DFT results

[MACE-MPA-0 (machine-learned potential)] Ba2Fe2Rh2As3P (C2): Hill-averaged shear modulus G_H = 30.32 GPa, VRH Young's modulus = 79.18 GPa, Poisson's ratio ν_H in the Hill approximation = 0.306, v_L (polycrystal) = 3.991 km/s, polycrystalline transverse sound velocity = 2.111 km/s, Debye characteristic temperature from elastic data = 255.9 K